Relaxed structures from a DFT study of Li on Al's site in InAl7N8 (Cm)

They can include metastable forms and reference structures, such as a clean host or a free molecule. Learned potentials proposed many of the starting structures, and made any amorphous part.

A periodic cell (Al27In4LiN32, charge +2), relaxed in HSE06 with forces of up to 0.30 eV/Å left:
64
Lattice="-5.0701 6.3149 5.4776 5.0701 6.3149 -5.4776 -5.1002 6.3149 -5.4806" pbc="T T T"
Al -0.029 11.072 -8.174
N -0.745 9.496 -7.423
Li -2.29 12.975 -7.437
Al -2.622 15.811 -7.365
N -0.405 12.652 -7.268
Al -2.568 9.301 -7.127
N -3.315 11.718 -6.161
Al -0.027 6.325 -5.453
In -5.042 6.366 -5.488
In 0.031 9.483 -5.467
N 2.123 9.511 -5.466
Al -5.098 15.816 -5.464
N -3.16 15.823 -5.469
N -3.177 9.258 -5.355
Al -5.125 9.438 -5.407
Al -2.506 7.785 -4.462
N -0.644 7.785 -4.487
Al 2.527 7.931 -4.498
N -5.774 7.992 -4.455
Al -2.518 10.803 -4.527
N -5.705 10.971 -4.496
N -0.706 11.178 -4.482
N -5.711 14.363 -4.463
N -5.752 17.29 -4.466
Al -2.47 14.563 -4.342
N 1.832 8.022 -2.79
N -3.172 11.054 -2.767
N -3.156 4.701 -2.731
Al -0.232 4.827 -2.657
Al -5.092 7.92 -2.719
N -3.186 7.93 -2.71
Al -0.006 7.923 -2.738
Al -5.091 11.055 -2.742
Al -0.014 11.097 -2.73
Al -5.11 14.251 -2.709
N -3.191 14.267 -2.695
N -0.828 6.403 -1.971
N -5.795 9.504 -1.977
N -0.707 12.654 -1.952
Al -2.493 9.453 -1.873
Al -2.585 12.657 -1.896
Al -2.497 3.2 -1.77
N -0.57 3.168 -1.808
N 1.633 4.776 -1.764
Al -2.72 6.346 -1.801
N -0.595 9.523 -1.806
Al -7.57 12.615 -1.835
N -5.65 12.648 -1.83
In -0.108 6.382 -0.053
Al -5.078 6.316 0.025
In -5.072 9.475 -0.044
N -2.972 9.47 -0.02
N -8.022 12.594 -0.006
N -3.148 12.656 -0.025
N -3.124 6.345 0.084
Al -2.386 11.089 0.53
Al -2.511 4.756 0.97
N -5.789 7.788 1.003
Al -2.513 7.921 0.972
Al -7.588 11.087 0.953
N -5.679 11.153 1.026
N -3.169 4.795 2.753
Al -5.073 7.885 2.761
N -3.164 7.898 2.765

A periodic cell (Al27In4LiN32, charge +1, net moment 1 μB), relaxed in HSE06 with forces of up to 0.22 eV/Å left:
64
Lattice="-5.0701 6.3149 5.4776 5.0701 6.3149 -5.4776 -5.1002 6.3149 -5.4806" pbc="T T T"
Al -0.033 11.07 -8.169
Li -2.319 12.899 -7.463
N -0.745 9.491 -7.425
Al -2.625 15.812 -7.362
N -0.39 12.656 -7.278
Al -2.6 9.385 -7.157
N -3.231 11.794 -6.149
N 1.923 6.338 -5.493
In -5.048 6.359 -5.482
In 0.015 9.475 -5.466
N 2.107 9.512 -5.472
Al -0.025 12.625 -5.461
Al -5.107 15.81 -5.459
N -3.16 15.826 -5.464
Al -0.028 6.32 -5.439
N -3.183 9.262 -5.37
Al -5.124 9.448 -5.419
Al -2.546 10.848 -4.59
Al -2.514 7.8 -4.467
N -0.651 7.779 -4.478
Al 2.524 7.942 -4.497
N -5.774 7.996 -4.455
N -5.731 10.967 -4.492
N -0.709 11.172 -4.479
N -5.703 14.335 -4.475
N -5.754 17.285 -4.461
Al -2.485 14.53 -4.363
N 1.828 8.035 -2.793
N -3.18 11.06 -2.782
N -3.166 4.7 -2.727
Al -5.091 7.92 -2.717
N -3.181 7.937 -2.707
Al -0.011 7.907 -2.728
Al -5.102 11.054 -2.748
Al -0.018 11.09 -2.734
Al -5.121 14.245 -2.71
N -3.201 14.252 -2.704
Al -0.136 4.813 -2.613
N -0.824 6.386 -1.954
N -5.794 9.503 -1.966
N -0.708 12.648 -1.95
N 1.688 4.814 -1.871
Al -2.494 9.472 -1.876
Al -2.589 12.645 -1.889
N -0.602 3.144 -1.807
Al -2.503 3.196 -1.781
Al -2.711 6.343 -1.795
N -0.596 9.52 -1.803
Al -7.577 12.634 -1.829
N -5.655 12.644 -1.819
In -0.005 6.351 -0.057
In -5.069 9.472 -0.032
N -2.965 9.477 -0.009
N -8.023 12.588 0.005
N -3.144 6.343 0.085
Al -2.416 11.092 0.623
Al -2.518 4.762 0.966
N -5.795 7.782 1.001
Al -2.504 7.905 0.964
Al -7.573 11.084 0.975
N -5.662 11.149 1.055
N -3.172 4.805 2.76
Al -5.081 7.886 2.762
N -3.167 7.913 2.761

A periodic cell (Al27In4LiN32, net moment 2 μB), relaxed in HSE06 with forces of up to 0.24 eV/Å left:
64
Lattice="-5.0701 6.3149 5.4776 5.0701 6.3149 -5.4776 -5.1002 6.3149 -5.4806" pbc="T T T"
Al -0.034 10.986 -8.225
N -0.739 9.46 -7.438
Al -2.643 9.487 -7.334
N -0.347 12.631 -7.271
Li -2.701 12.489 -7.233
N -2.994 6.315 -5.476
N 1.919 6.312 -5.458
Al -5.118 9.481 -5.451
N -3.172 9.476 -5.46
In -0.009 9.48 -5.495
N 2.097 9.491 -5.478
In -5.039 12.627 -5.502
In -5.096 18.936 -5.484
Al -0.036 6.31 -5.443
N -2.963 12.646 -5.373
Al -5.127 15.778 -5.442
N -3.171 15.794 -5.445
Al -2.563 7.9 -4.551
Al 2.547 7.896 -4.596
N -0.69 7.79 -4.497
N -5.756 7.999 -4.468
N -5.747 10.951 -4.475
Al -2.547 11.063 -4.52
N -0.66 11.149 -4.455
Al -2.545 14.207 -4.502
N -5.746 14.301 -4.478
N -5.756 17.253 -4.477
N 1.78 8.106 -2.85
N 1.842 4.644 -2.796
N -3.19 4.719 -2.717
Al -0.005 4.735 -2.744
N -3.174 7.913 -2.727
Al -0.125 7.883 -2.737
Al -5.079 7.956 -2.743
Al -5.103 11.043 -2.729
N -3.194 11.023 -2.702
Al -0.025 11.066 -2.713
Al -5.106 14.216 -2.73
N -3.194 14.24 -2.691
N -0.718 6.305 -1.956
N -0.721 12.629 -1.951
N -5.799 9.475 -1.945
Al -2.504 3.16 -1.828
N -0.598 3.152 -1.804
Al -2.617 6.31 -1.814
Al -7.672 9.526 -1.783
Al -2.511 9.479 -1.825
N -0.598 9.478 -1.81
Al -7.585 12.639 -1.823
N -5.668 12.626 -1.814
Al -2.616 12.628 -1.836
N -3.143 6.312 0.044
In -5.052 9.475 0.009
N -2.957 9.453 -0.011
Al -5.088 6.321 0.105
Al -2.522 4.739 0.961
N -5.729 7.803 1.028
Al -2.523 7.893 0.963
Al -2.548 11.031 0.972
Al -7.625 11.059 0.952
N -5.759 11.16 0.993
N -3.176 4.759 2.771
Al -5.085 7.883 2.769
N -3.172 7.852 2.769

A periodic cell (Al27In4LiN32, charge -2), relaxed in HSE06:
64
Lattice="-5.0701 6.3149 5.4776 5.0701 6.3149 -5.4776 -5.1002 6.3149 -5.4806" pbc="T T T"
Al -0.043 11.056 -8.185
N -0.735 9.471 -7.435
Al -2.641 9.496 -7.325
Li -2.516 12.627 -7.311
N -0.407 12.63 -7.283
Al -2.641 15.765 -7.325
N -3.004 6.316 -5.471
N 1.914 6.316 -5.454
In 5.057 6.316 -5.473
N -3.176 9.472 -5.451
In 0.002 9.475 -5.487
N 2.104 9.494 -5.488
In -5.026 12.631 -5.531
Al -0.061 12.63 -5.458
N -3.177 15.789 -5.451
Al -0.034 6.315 -5.441
Al -5.128 9.477 -5.44
Al -5.128 15.784 -5.44
N -2.986 12.63 -5.335
N -0.688 7.787 -4.491
Al -2.558 7.899 -4.532
Al 2.517 7.912 -4.496
N -5.758 8.006 -4.467
N -5.752 10.955 -4.475
Al -2.553 11.067 -4.517
N -0.66 11.147 -4.455
Al -2.553 14.193 -4.517
N -5.752 14.306 -4.475
N -5.758 17.256 -4.467
N 1.829 4.624 -2.795
N 1.828 8.009 -2.796
N -3.174 4.698 -2.734
Al -0.008 4.751 -2.739
Al -5.114 7.89 -2.707
N -3.175 7.933 -2.733
Al -0.009 7.881 -2.739
Al -5.105 11.029 -2.731
N -3.192 11.022 -2.689
Al -0.011 11.066 -2.719
Al -5.105 14.231 -2.731
N -3.192 14.239 -2.69
N -0.745 6.316 -1.971
N -5.806 9.475 -1.957
N -0.721 12.63 -1.955
N -0.594 3.147 -1.808
Al -2.501 3.163 -1.827
Al -2.663 6.316 -1.824
Al -2.501 9.468 -1.827
N -0.595 9.485 -1.807
Al -7.589 12.63 -1.82
N -5.666 12.63 -1.818
Al -2.617 12.63 -1.827
In -5.069 9.471 -0.009
N -2.966 9.453 -0.01
N -3.143 6.315 0.053
Al -7.628 11.047 0.945
Al -2.529 4.745 0.959
N -5.73 7.799 1.023
Al -2.529 7.886 0.958
Al -2.553 11.034 0.981
N -5.758 11.159 0.987
N -3.167 4.776 2.776
Al -5.081 7.88 2.759
N -3.166 7.855 2.776

A periodic cell (Al27In4LiN32, charge -1, net moment 1 μB), relaxed in HSE06:
64
Lattice="-5.0701 6.3149 5.4776 5.0701 6.3149 -5.4776 -5.1002 6.3149 -5.4806" pbc="T T T"
Al -0.045 10.985 -8.221
N -0.742 9.458 -7.43
Al -2.647 9.486 -7.323
Li -2.724 12.63 -7.345
N -0.358 12.631 -7.265
Al -2.646 15.776 -7.323
N -3.008 6.315 -5.471
N 1.909 6.316 -5.456
In 0.002 9.463 -5.482
N 2.104 9.494 -5.49
In -5.014 12.631 -5.517
Al -0.04 6.316 -5.437
N -3.179 9.471 -5.449
N -2.943 12.631 -5.361
Al -0.042 12.63 -5.368
N -3.18 15.79 -5.45
N -0.698 7.785 -4.482
Al -2.567 7.894 -4.537
Al 2.511 7.912 -4.508
N -5.764 8.009 -4.476
N -5.753 10.962 -4.478
Al -2.548 11.058 -4.515
Al -2.548 14.204 -4.515
N -5.753 14.299 -4.478
N -5.764 17.253 -4.476
N -0.658 11.136 -4.446
N 1.838 4.623 -2.797
N 1.838 8.009 -2.797
N -3.197 4.724 -2.72
Al -0.007 4.743 -2.742
N -3.197 7.907 -2.72
Al -0.006 7.888 -2.742
Al -5.115 7.961 -2.744
Al -5.109 11.044 -2.731
N -3.196 11.019 -2.697
Al -0.014 11.062 -2.707
Al -5.108 14.218 -2.731
N -3.196 14.242 -2.697
N -0.717 6.316 -1.966
N -5.812 9.489 -1.953
N -0.728 12.631 -1.957
Al -2.508 3.162 -1.825
N -0.6 3.156 -1.809
Al -2.603 6.316 -1.821
Al -2.508 9.47 -1.825
N -0.6 9.476 -1.809
Al -7.594 12.63 -1.82
N -5.672 12.631 -1.813
Al -2.623 12.631 -1.829
Al -0.03 3.171 0.033
N -3.155 6.316 0.036
In -5.068 9.483 -0.004
N -2.967 9.452 -0.012
Al -0.03 9.461 0.034
In -0.013 12.631 -0.004
Al -7.637 11.052 0.94
Al -2.533 4.739 0.961
N -5.728 7.81 1.031
Al -2.533 7.892 0.961
Al -2.559 11.035 0.969
N -5.768 11.162 0.996
N -3.171 4.778 2.773
Al -5.084 7.884 2.771
N -3.171 7.854 2.774

A periodic cell (Al27In4LiN32, charge +2, net moment 2 μB), relaxed in HSE06 with forces of up to 0.36 eV/Å left:
64
Lattice="-5.0701 6.3149 5.4776 5.0701 6.3149 -5.4776 -5.1002 6.3149 -5.4806" pbc="T T T"
Al -0.02 11.067 -8.174
Li -2.234 12.946 -7.512
N -0.751 9.493 -7.426
Al -2.626 15.808 -7.357
N -0.345 12.657 -7.275
Al -2.58 9.328 -7.152
N -3.205 11.78 -6.296
N 1.921 6.338 -5.487
In -5.051 6.358 -5.483
In 0.011 9.484 -5.464
N 2.102 9.512 -5.465
Al -5.098 15.813 -5.46
N -3.159 15.825 -5.465
Al -0.028 6.327 -5.44
N -3.186 9.302 -5.379
Al -5.137 9.435 -5.415
Al -2.513 7.809 -4.471
N -0.654 7.787 -4.479
Al 2.521 7.937 -4.495
N -5.773 7.991 -4.452
Al -2.545 10.818 -4.503
N -5.724 10.944 -4.473
N -0.733 11.185 -4.482
N -5.697 14.343 -4.467
N -5.748 17.283 -4.459
Al -2.472 14.558 -4.342
N 1.834 8.028 -2.788
N -3.185 11.056 -2.753
N -3.151 4.694 -2.733
Al -5.076 7.93 -2.721
N -3.171 7.947 -2.713
Al -0.002 7.913 -2.732
Al -5.104 11.05 -2.723
Al -0.025 11.092 -2.725
Al -5.113 14.243 -2.704
N -3.199 14.256 -2.695
Al -0.227 4.782 -2.644
N -0.812 6.378 -1.965
N -5.796 9.498 -1.964
N 1.726 4.862 -1.928
Al -2.487 9.461 -1.853
N -0.713 12.647 -1.947
Al -2.59 12.654 -1.875
N -0.601 3.144 -1.8
Al -2.513 3.189 -1.769
Al -2.735 6.344 -1.807
N -0.594 9.515 -1.802
Al -7.577 12.622 -1.829
N -5.658 12.645 -1.819
Al -5.08 6.318 0.024
In -0.143 6.328 -0.034
In -5.068 9.472 -0.034
N -2.965 9.477 0.001
N -8.027 12.607 0
N -3.116 6.342 0.091
Al -2.404 11.094 0.608
Al -2.528 4.746 0.982
N -5.789 7.785 1.005
Al -2.509 7.92 0.976
Al -7.587 11.091 0.955
N -5.677 11.151 1.037
N -3.18 4.799 2.762
Al -5.086 7.878 2.765
N -3.173 7.908 2.766

A periodic cell (Al27In4LiN32, charge +4), relaxed in DD-RSH-CAM with forces of up to 0.53 eV/Å left:
64
Lattice="-5.0701 6.3149 5.4776 5.0701 6.3149 -5.4776 -5.1002 6.3149 -5.4806" pbc="T T T"
Al 0.037 11.048 -8.175
N -0.701 9.488 -7.409
N -3.066 11.859 -7.437
Al -2.654 15.82 -7.344
Al 2.529 9.401 -7.158
N -0.171 12.649 -7.244
Al -2.46 9.139 -7.084
Li -1.973 13.417 -7.029
N -3.005 6.348 -5.498
In -5.098 6.369 -5.477
N -3.184 15.8 -5.46
Al -0.032 6.326 -5.426
N 1.927 6.321 -5.442
N -3.172 9.439 -5.416
Al -5.144 9.465 -5.426
In 0.032 9.49 -5.426
N 2.105 9.484 -5.393
Al -5.109 15.794 -5.444
Al -2.515 7.819 -4.472
N -0.665 7.794 -4.47
N -0.728 11.191 -4.452
Al 2.539 7.899 -4.437
N -5.756 8.019 -4.445
N -5.701 10.938 -4.441
N -5.707 14.348 -4.435
N -5.718 17.275 -4.437
Al -2.463 10.697 -4.275
Al -2.468 14.609 -4.269
N -2.992 4.667 -2.73
Al -0.876 4.769 -2.71
N 1.926 4.795 -2.746
Al -0.015 7.904 -2.718
Al -5.033 7.962 -2.745
N -3.158 7.992 -2.735
N 1.843 7.965 -2.716
Al -5.113 11.031 -2.68
Al -0.022 11.098 -2.681
Al -5.097 14.208 -2.695
N -3.206 14.233 -2.652
N -3.195 11.025 -2.642
N -0.855 6.405 -1.958
N -5.825 9.46 -1.94
N -0.725 12.652 -1.944
N -0.627 3.157 -1.792
Al -2.865 6.4 -1.768
Al -2.474 9.438 -1.777
N -0.589 9.509 -1.787
Al -7.587 12.594 -1.83
N -5.671 12.636 -1.804
Al -2.593 12.64 -1.825
In -0.325 6.325 -0.023
In -5.067 9.485 -0.009
N -2.966 9.452 0.032
Al -5.021 6.311 0.096
N -3.078 6.334 0.147
Al -2.393 11.065 0.628
Al -7.659 11.099 0.829
Al -2.523 4.719 1.026
N -5.806 7.78 1.001
Al -2.513 7.931 1.025
N -5.785 11.164 0.97
N -3.19 4.779 2.785
Al -5.103 7.886 2.781
N -3.183 7.881 2.797

A periodic cell (Al27In4LiN32, charge +3, net moment 1 μB), relaxed in DD-RSH-CAM with forces of up to 0.23 eV/Å left:
64
Lattice="-5.0701 6.3149 5.4776 5.0701 6.3149 -5.4776 -5.1002 6.3149 -5.4806" pbc="T T T"
Al 0.023 11.065 -8.157
N -2.989 11.844 -7.567
N -0.706 9.486 -7.397
Al -2.651 15.834 -7.345
Al 2.523 9.417 -7.182
N -0.318 12.645 -7.241
Al -2.474 9.14 -7.094
Li -2.109 13.358 -6.982
N -3.003 6.345 -5.485
In -5.094 6.368 -5.469
In -5.015 12.644 -5.472
N -3.183 15.808 -5.455
Al -0.041 6.331 -5.419
N 1.922 6.322 -5.438
N -3.179 9.445 -5.417
Al -5.154 9.472 -5.416
In 0.026 9.492 -5.408
N 2.108 9.498 -5.403
Al -5.113 15.792 -5.44
Al -2.53 7.839 -4.461
N -0.675 7.792 -4.453
N -5.701 10.97 -4.458
Al 2.536 7.914 -4.441
N -5.758 8.019 -4.436
Al -2.525 10.834 -4.351
N -0.735 11.191 -4.449
N -5.699 14.322 -4.449
N -5.722 17.274 -4.432
Al -2.532 14.478 -4.335
N 1.871 4.706 -2.771
N -3.01 4.703 -2.701
Al -0.803 4.776 -2.686
Al -5.067 7.934 -2.715
Al -0.019 7.907 -2.7
N -3.169 7.955 -2.708
N 1.832 7.997 -2.731
Al -5.121 11.033 -2.688
Al -0.028 11.097 -2.691
Al -5.105 14.215 -2.696
N -3.203 11.029 -2.648
N -3.212 14.238 -2.647
N -0.786 6.394 -1.874
N -5.822 9.47 -1.932
N -0.729 12.651 -1.934
N -0.625 3.153 -1.786
Al -2.487 9.445 -1.803
N -0.597 9.514 -1.784
Al -7.589 12.595 -1.824
N -5.673 12.639 -1.796
Al -2.603 12.643 -1.82
Al -2.738 6.401 -1.727
N -2.965 9.442 0.02
In -5.072 9.478 0.005
Al -5.06 6.316 0.08
N -3.139 6.338 0.126
Al -2.394 11.056 0.618
Al -7.658 11.091 0.87
Al -2.501 4.764 0.99
N -5.811 7.786 1.014
Al -2.486 7.891 0.988
N -5.779 11.168 0.986
N -3.186 4.791 2.769
Al -5.105 7.883 2.775
N -3.176 7.871 2.781

A periodic cell (Al27In4LiN32, charge +2), relaxed in DD-RSH-CAM:
64
Lattice="-5.0701 6.3149 5.4776 5.0701 6.3149 -5.4776 -5.1002 6.3149 -5.4806" pbc="T T T"
Al -0.027 11.071 -8.175
N -0.746 9.498 -7.422
Li -2.287 12.978 -7.442
Al -2.622 15.815 -7.372
N -0.397 12.653 -7.269
N -3.473 11.086 -7.226
Al -2.57 9.304 -7.125
N -3.329 11.71 -6.16
Al -0.022 6.326 -5.451
In -5.038 6.37 -5.484
In 0.03 9.481 -5.464
N 2.119 9.514 -5.469
Al -5.092 15.816 -5.461
N -3.152 15.824 -5.471
N -3.172 9.254 -5.354
Al -5.126 9.435 -5.4
Al -2.503 7.786 -4.463
N -0.644 7.782 -4.487
Al 2.526 7.938 -4.501
N -5.776 7.992 -4.451
Al -2.523 10.803 -4.529
N -5.712 10.965 -4.493
N -0.71 11.177 -4.485
N -5.708 14.365 -4.463
N -5.746 17.291 -4.468
Al -2.461 14.568 -4.339
N 1.829 8.028 -2.794
N -3.175 11.054 -2.766
N -3.154 4.703 -2.733
Al -0.234 4.821 -2.653
Al -5.088 7.922 -2.72
N -3.185 7.928 -2.713
Al -0.008 7.918 -2.742
Al -5.095 11.051 -2.744
Al -0.019 11.094 -2.734
Al -5.113 14.252 -2.709
N -3.194 14.266 -2.699
N -0.83 6.399 -1.973
N -5.795 9.501 -1.973
N -0.704 12.652 -1.952
Al -2.492 9.449 -1.877
Al -2.582 12.659 -1.899
Al -2.502 3.2 -1.771
N -0.579 3.164 -1.803
Al -2.722 6.349 -1.803
N -0.595 9.519 -1.804
Al -7.568 12.62 -1.837
N -5.648 12.646 -1.829
In -0.118 6.377 -0.051
Al -5.079 6.313 0.026
In -5.067 9.479 -0.041
N -2.965 9.469 -0.023
N -8.019 12.595 -0.009
N -3.141 12.653 -0.027
N -3.122 6.348 0.086
Al -2.377 11.088 0.523
Al -2.515 4.754 0.972
N -5.782 7.791 1.001
Al -2.507 7.924 0.974
Al -7.586 11.091 0.952
N -5.68 11.156 1.029
N -3.173 4.801 2.754
Al -5.078 7.885 2.761
N -3.169 7.904 2.765

A periodic cell (Al27In4LiN32, charge +1, net moment 1 μB), relaxed in DD-RSH-CAM with forces of up to 0.26 eV/Å left:
64
Lattice="-5.0701 6.3149 5.4776 5.0701 6.3149 -5.4776 -5.1002 6.3149 -5.4806" pbc="T T T"
Al -0.035 11.07 -8.172
Li -2.329 12.893 -7.455
N -0.747 9.49 -7.428
Al -2.623 15.812 -7.362
N -0.389 12.656 -7.278
Al -2.601 9.386 -7.149
N -3.249 11.787 -6.138
In -5.047 6.363 -5.485
In 0.012 9.475 -5.469
N 2.105 9.512 -5.47
Al -0.026 12.628 -5.462
Al -5.105 15.804 -5.46
N -3.156 15.829 -5.46
Al -0.028 6.322 -5.439
N -3.179 9.261 -5.363
Al -5.123 9.446 -5.415
Al -2.543 10.846 -4.593
Al -2.511 7.8 -4.469
N -0.65 7.777 -4.478
Al 2.528 7.944 -4.497
N -5.772 7.996 -4.453
N -5.737 10.959 -4.486
N -0.707 11.174 -4.479
N -5.705 14.335 -4.475
N -5.75 17.283 -4.468
Al -2.471 14.551 -4.35
N 1.829 8.04 -2.798
N -3.179 11.058 -2.785
N -3.167 4.701 -2.726
Al -5.091 7.918 -2.717
N -3.181 7.935 -2.71
Al -0.007 7.905 -2.731
Al -5.1 11.05 -2.749
Al -0.019 11.093 -2.733
Al -5.12 14.247 -2.714
N -3.2 14.257 -2.705
Al -0.138 4.811 -2.611
N -0.826 6.386 -1.961
N -5.792 9.502 -1.968
N -0.708 12.65 -1.954
N 1.673 4.802 -1.85
Al -2.491 9.466 -1.881
Al -2.587 12.648 -1.898
N -0.608 3.145 -1.804
Al -2.506 3.198 -1.774
Al -2.709 6.345 -1.798
N -0.595 9.519 -1.807
Al -7.576 12.633 -1.826
N -5.655 12.643 -1.821
In -0.026 6.343 -0.058
In -5.069 9.478 -0.032
N -2.962 9.474 -0.017
N -8.022 12.592 0.007
N -3.144 12.651 -0.021
N -3.142 6.343 0.084
Al -2.4 11.089 0.588
Al -2.52 4.759 0.969
N -5.789 7.789 1.005
Al -2.505 7.908 0.965
Al -7.573 11.091 0.976
N -5.664 11.153 1.056
N -3.172 4.805 2.762
Al -5.08 7.888 2.766
N -3.166 7.916 2.765

A periodic cell (Al27In4LiN32, net moment 2 μB), relaxed in DD-RSH-CAM with forces of up to 0.15 eV/Å left:
64
Lattice="-5.0701 6.3149 5.4776 5.0701 6.3149 -5.4776 -5.1002 6.3149 -5.4806" pbc="T T T"
Al -0.032 10.977 -8.23
N -0.741 9.46 -7.437
Al -2.644 9.478 -7.33
Li -2.65 12.488 -7.253
N -0.34 12.631 -7.269
N -2.996 6.314 -5.476
N 1.916 6.316 -5.459
N -3.172 9.473 -5.454
In -0.015 9.473 -5.491
N 2.094 9.493 -5.477
In -5.026 12.626 -5.495
Al -0.042 6.311 -5.441
Al -5.118 9.487 -5.446
N -2.955 12.643 -5.372
Al -0.023 12.635 -5.361
Al -5.133 15.775 -5.44
N -3.172 15.795 -5.441
Al -2.563 7.895 -4.552
Al 2.55 7.902 -4.602
N -0.694 7.785 -4.488
N -5.757 8.001 -4.471
N -5.753 10.949 -4.47
Al -2.551 11.067 -4.519
N -0.661 11.144 -4.452
Al -2.546 14.2 -4.503
N -5.753 14.303 -4.475
N -5.758 17.253 -4.478
N 1.786 8.11 -2.854
N 1.842 4.631 -2.804
N -3.189 4.725 -2.713
Al -0.005 4.736 -2.743
N -3.176 7.906 -2.724
Al -0.12 7.884 -2.735
Al -5.081 7.966 -2.748
Al -5.102 11.044 -2.729
N -3.193 11.021 -2.7
Al -0.027 11.07 -2.713
Al -5.109 14.218 -2.73
N -3.195 14.244 -2.691
N -0.705 6.307 -1.956
N -0.726 12.632 -1.956
N -5.802 9.478 -1.946
Al -2.507 3.162 -1.824
N -0.601 3.154 -1.802
Al -2.597 6.309 -1.815
Al -7.673 9.53 -1.781
Al -2.511 9.478 -1.824
N -0.599 9.478 -1.814
Al -7.588 12.635 -1.823
N -5.671 12.627 -1.814
Al -2.617 12.629 -1.84
N -3.147 6.314 0.038
In -5.06 9.479 0.012
N -2.963 9.451 -0.016
In 0.001 12.624 -0.01
Al -2.524 4.74 0.959
N -5.73 7.806 1.032
Al -2.528 7.896 0.961
Al -2.548 11.025 0.96
Al -7.625 11.063 0.954
N -5.76 11.164 0.999
N -3.177 4.756 2.77
N -3.174 7.849 2.769
Al -5.088 7.883 2.77

A periodic cell (Al27In4LiN32, charge -2), relaxed in DD-RSH-CAM with forces of up to 0.12 eV/Å left:
64
Lattice="-5.0701 6.3149 5.4776 5.0701 6.3149 -5.4776 -5.1002 6.3149 -5.4806" pbc="T T T"
Al -0.04 11.056 -8.185
N -0.735 9.473 -7.437
Al -2.64 9.493 -7.327
Li -2.517 12.627 -7.309
N -0.402 12.63 -7.283
Al -2.64 15.768 -7.327
N -3.004 6.316 -5.471
N 1.914 6.316 -5.452
In 5.054 6.316 -5.471
N -3.175 9.472 -5.452
In -0.001 9.476 -5.486
N 2.104 9.495 -5.489
In -5.03 12.631 -5.526
Al -0.059 12.63 -5.457
N -3.176 15.789 -5.451
Al -0.036 6.315 -5.44
Al -5.129 9.475 -5.438
Al -5.129 15.786 -5.438
N -2.988 12.63 -5.328
N -0.688 7.786 -4.492
Al -2.556 7.898 -4.533
Al 2.517 7.917 -4.497
N -5.759 8.007 -4.464
N -5.753 10.951 -4.472
Al -2.553 11.069 -4.514
N -0.662 11.15 -4.454
Al -2.553 14.191 -4.515
N -5.753 14.31 -4.473
N -5.759 17.254 -4.464
N 1.828 4.617 -2.799
N 1.826 8.016 -2.8
N -3.171 4.699 -2.734
Al -0.008 4.749 -2.742
Al -5.111 7.89 -2.708
N -3.171 7.932 -2.734
Al -0.009 7.883 -2.742
Al -5.106 11.028 -2.73
N -3.193 11.022 -2.687
Al -0.012 11.068 -2.721
Al -5.106 14.233 -2.73
N -3.193 14.238 -2.688
N -0.738 6.316 -1.973
N -5.806 9.473 -1.959
N -0.722 12.63 -1.955
N -0.595 3.145 -1.808
Al -2.501 3.163 -1.827
Al -2.655 6.316 -1.826
Al -2.501 9.468 -1.826
N -0.595 9.486 -1.807
Al -7.591 12.63 -1.82
N -5.668 12.63 -1.819
Al -2.616 12.631 -1.826
In -5.072 9.47 -0.008
N -2.967 9.451 -0.011
N -3.139 6.315 0.05
Al -7.626 11.048 0.944
Al -2.528 4.744 0.957
N -5.732 7.796 1.023
Al -2.528 7.887 0.957
Al -2.553 11.03 0.981
N -5.758 11.16 0.987
N -3.168 4.778 2.774
Al -5.082 7.878 2.757
N -3.168 7.854 2.774

A periodic cell (Al27In4LiN32, charge -1, net moment 1 μB), relaxed in DD-RSH-CAM:
64
Lattice="-5.0701 6.3149 5.4776 5.0701 6.3149 -5.4776 -5.1002 6.3149 -5.4806" pbc="T T T"
Al -0.033 10.974 -8.229
N -0.741 9.462 -7.432
Al -2.647 9.486 -7.327
Li -2.753 12.63 -7.34
N -0.341 12.631 -7.269
Al -2.647 15.776 -7.327
N -3.008 6.316 -5.475
N 1.91 6.316 -5.455
In 5.055 6.316 -5.478
N -3.178 9.471 -5.45
In -0.001 9.467 -5.481
N 2.102 9.494 -5.489
In -5.021 12.631 -5.511
N -3.178 15.79 -5.45
Al -0.042 6.316 -5.436
N -2.953 12.63 -5.355
Al -0.035 12.631 -5.358
Al -5.131 15.776 -5.446
N -0.697 7.784 -4.483
Al -2.562 7.892 -4.54
Al 2.513 7.915 -4.507
N -5.763 8.01 -4.475
N -5.753 10.957 -4.473
Al -2.549 11.064 -4.515
Al -2.549 14.197 -4.515
N -5.753 14.305 -4.473
N -5.763 17.251 -4.475
N -0.658 11.141 -4.445
N 1.831 4.615 -2.803
Al -5.103 7.972 -2.752
N 1.831 8.017 -2.803
N -3.191 4.72 -2.723
Al -0.01 4.744 -2.743
N -3.192 7.912 -2.723
Al -0.01 7.888 -2.743
Al -5.11 11.04 -2.728
N -3.197 11.021 -2.695
Al -0.016 11.062 -2.707
Al -5.11 14.221 -2.728
N -3.197 14.24 -2.695
N -0.719 6.316 -1.967
N -5.811 9.485 -1.954
N -0.726 12.631 -1.958
Al -2.507 3.158 -1.822
N -0.602 3.154 -1.809
Al -2.603 6.316 -1.825
Al -2.507 9.473 -1.822
N -0.602 9.477 -1.808
Al -7.593 12.631 -1.823
N -5.671 12.631 -1.814
Al -2.619 12.631 -1.827
Al -0.031 3.17 0.034
N -3.15 6.316 0.038
In -5.071 9.479 -0.004
N -2.968 9.453 -0.011
Al -7.632 11.054 0.937
Al -2.529 4.735 0.962
N -5.728 7.806 1.033
Al -2.529 7.896 0.962
Al -2.557 11.032 0.971
N -5.767 11.162 0.994
N -3.173 4.778 2.773
Al -5.086 7.884 2.771
N -3.173 7.853 2.773
